Task: estimate the r²SCAN result for Al substituting for Sn (site 2 of 2) in ScRu4Sn3 (I4/mmm) (1 in 12).
Answer: DOS within ~0.4 eV of EF 0.325 states/eV per atom

Q: What does vdW-DF-cx give for a gallium-on-silicon substitution (Ga_{Si}) in FeAl₆Si₂ (P-62m) (1 in 6)?
A: The DOS within ~0.4 eV of EF is 0.385 states/eV per atom.

Q: What does r²SCAN give for ZrTa₅C₆ (Cmmm)?
A: The DOS within ~0.4 eV of EF is 0.288 states/eV per atom.

Q: What does r²SCAN give for a magnesium-on-tin substitution (Mg_{Sn}) (site 1 of 2) in Au₃In₄Sn₂ (P3m1) (1 in 8)?
A: The DOS within ~0.4 eV of EF is 0.319 states/eV per atom.

Task: estimate the SCAN+rVV10 result for a neutral native oxygen interstitial (Oᵢ) in Ti₆NO₂ (P-31m) (27-atom cell).
Answer: DOS within ~0.4 eV of EF 0.570 states/eV per atom

Q: What does r²SCAN give for a lead-on-aluminum substitution (Pb_{Al}) in Sc₄Cu₂GaAl (R-3m) (1 in 4)?
A: The DOS within ~0.4 eV of EF is 0.618 states/eV per atom.

Task: estimate the MS-B86bl result for Pb substituting for Si in NpNi2Si2 (I4/mmm) (1 in 16).
Answer: DOS within ~0.4 eV of EF 1.325 states/eV per atom, spin polarization P close to the Fermi level -18.59 %, cell spin magnetic moment 0.150 μB and largest local magnetic moment (spin contribution) 3.458 μB

Task: estimate the r2SCAN+SOC result for Y₄ZnAl₃ (P4/mmm).
Answer: DOS within ~0.4 eV of EF 0.448 states/eV per atom

Q: What does r2SCAN+SOC give for Nb₆IrAu (Pm-3)?
A: The DOS within ~0.4 eV of EF is 0.864 states/eV per atom.

Q: What does HSE give for Ag₅Al₂ (P-1)?
A: The DOS within ~0.4 eV of EF is 0.241 states/eV per atom.

Q: What does HSE give for Al substituting for Pt (4-fold site) in Ba2Pt3AuGa4 (P-4m2) (1 in 12)?
A: The DOS within ~0.4 eV of EF is 0.470 states/eV per atom.

Task: estimate the MS-PBEl result for Fe substituting for Ni in NiCuAl3 (P3m1) (16.7% Fe).
Answer: DOS within ~0.4 eV of EF 0.225 states/eV per atom

Q: What does GGA-PBEsol give for a gallium-on-platinum substitution (Ga_{Pt}) in PtCoO₂ delafossite (1 in 7) (remark: doubtful)?
A: The DOS within ~0.4 eV of EF is 0.266 states/eV per atom.

Q: What does r2SCAN+rVV10 give for V₂Mn₃CoSi₂ (R3m)?
A: The DOS within ~0.4 eV of EF is 0.344 states/eV per atom.

Task: estimate the mTASK result for CaMnIn₄S₈ (R3m) (remark: not the ground state).
Answer: DOS within ~0.4 eV of EF 0.014 states/eV per atom and largest local magnetic moment (spin contribution) 4.598 μB

Task: estimate the HSE result for a niobium-on-tantalum substitution (Nb_{Ta}) in Ti₇TaC₄ (R3m) (1 in 4).
Answer: DOS within ~0.4 eV of EF 0.359 states/eV per atom

Task: estimate the SG4 result for a magnesium-on-lithium substitution (Mg_{Li}) in LiCaSi₂ (Pnma) (12.5% Mg).
Answer: DOS within ~0.4 eV of EF 0.272 states/eV per atom

Q: What does MVS give for a neutral zirconium-on-niobium antisite (Zr_{Nb}) (site 2 of 2) in ZrNb₄CrC₆ (P2/m) (24-atom cell) (remark: not the ground state)?
A: The DOS within ~0.4 eV of EF is 0.321 states/eV per atom, the spin polarization P close to the Fermi level is 15.24 %, the cell spin magnetic moment is 4.266 μB and the largest local magnetic moment (spin contribution) is 2.440 μB.

Task: estimate the vdW-DF3-opt2 result for Pb substituting for Sn (site 3 of 3) in PdSn4 (C2/m) (1 in 24).
Answer: DOS within ~0.4 eV of EF 0.460 states/eV per atom

Q: What does GGA-PBEsol give for Pb substituting for Ge (site 1 of 3) in Sn4Ge3Si3 (Cm) (1 in 9)?
A: The DOS within ~0.4 eV of EF is 0.159 states/eV per atom.

Q: What does GGA-PBEsol give for a freestanding sheet of HfVS₂Se₂?
A: The DOS within ~0.4 eV of EF is 0.500 states/eV per atom, the spin polarization P close to the Fermi level is 62.15 % and the largest local magnetic moment (spin contribution) is 1.027 μB.

Q: What does GGA-PBEsol give for a neutral native radium interstitial (Raᵢ) in RaCoTeO₆ (P312) (27-atom cell)?
A: The DOS within ~0.4 eV of EF is 0.446 states/eV per atom, the spin polarization P close to the Fermi level is -35.21 %, the cell spin magnetic moment is 1.004 μB and the largest local magnetic moment (spin contribution) is 0.260 μB.

Task: estimate the r²SCAN result for a neutral titanium vacancy (V_{Ti}) (site 1 of 2) in Ti₃Al (trititanium aluminide) (I4/mmm) (36-atom cell).
Answer: DOS within ~0.4 eV of EF 1.049 states/eV per atom

Q: What does revTPSS give for a neutral palladium-on-zirconium antisite (Pd_{Zr}) in ZrPd₃ (Pm-3m) (32-atom cell) (remark: doubtful: the average over energy may be far from the value at the Fermi level itself, and can even change the other way)?
A: The DOS within ~0.4 eV of EF is 0.311 states/eV per atom.